Calculated properties

* tetradymite-type Sb2SeTe2, nanosheet, 3 monolayers: RPBE+D3(BJ) ionization potential 4.60 eV